As1 In3 P2 (I-4m2) by PET-OMAD-S (machine-learned potential) => cell volume per atom 26.3 A^3/atom
Co3 Pb2 S2 (R-3m) by optB88-vdW => average DOS within approximately ±0.2 eV of the Fermi level 0.649 states/eV per atom, spin polarization near the Fermi level 47.24 %, maximum atom-resolved spin moment 0.348 μ_B
Al1 B2 N6 Sc3 (Cm) by GGA-PBEsol => cell volume per atom 10.5 A^3/atom
Cd1 Mg1 Se4 Zn2 (Pm) by PBE0 => calculated smallest direct gap 2.823 eV